DFT results

monoclinic In₄AlAs₃Sb₂ (space group Cm) by LAK (remark: doubtful: it includes the strain energy of another functional's geometry) → mixing energy relative to In₅As₃Sb₂ and Al₅As₃Sb₂ in the Cm structure 11.19 meV atom⁻¹